Calculated properties

Within HSEsol, the (11-20) surface of PbCdSeTe in R3m (6.4 Å film) is found to have a conduction band minimum below the vacuum level of 3.18 eV.